Computed values

| compound | symmetry | system | theory | remark | result | experimental value |
|---|---|---|---|---|---|---|
| monoclinic Mg₂Zr₃O₈ | C2/m, #12 | vanadium at the zirconium position (site 2 of 2), site fraction 1/6 | CAM-B3LYP | doubtful | theoretical largest eigenvalue gap in the neighborhood of the Fermi level 6.463 eV | - |
| tetragonal K₂Na₂SeTe | P4mm, #99 | silver at the sodium position, site fraction 1/8 | HSE06 | - | theoretical largest eigenvalue gap in the neighborhood of the Fermi level 2.431 eV; theoretical HOMO-LUMO energy gap ΔE_HL 2.431 eV | - |
| B-ditantalum pentoxide | C2/c, #15 | - | PBEsol | - | theoretical largest eigenvalue gap in the neighborhood of the Fermi level 3.159 eV; theoretical HOMO-LUMO energy gap ΔE_HL 3.159 eV | Ta2O5 (phase not stated): band gap 4.2 eV (300 K) |
| monoclinic GaAl₂PSb₂ | Cm, #8 | neutral interstitial antimony, simulation box of 30 atoms | HSE06 | doubtful | theoretical largest eigenvalue gap in the neighborhood of the Fermi level 0.486 eV; theoretical HOMO-LUMO energy gap ΔE_HL 0.000 eV | - |